Simulation summary

Compound & Space group & Method & V/N [A^3/atom] \\
\hline
orthorhombic La3 Ni1 Si3 & Imm2, orthorhombic & r2SCAN & 24 \\